Zn_ad on Mo(110) by detailed balance with unit sticking on r2SCAN+rVV10//rev-vdW-DF2 (remark: the same calculation in rev-vdW-DF2 missed its lab check on binding energies) → log10 of the desorption rate constant in s⁻¹ at 200 °C -6.1, log10 of the desorption rate constant in s⁻¹ at 300 °C -2.6, log10 of the desorption rate constant in s⁻¹ at 400 °C -0.2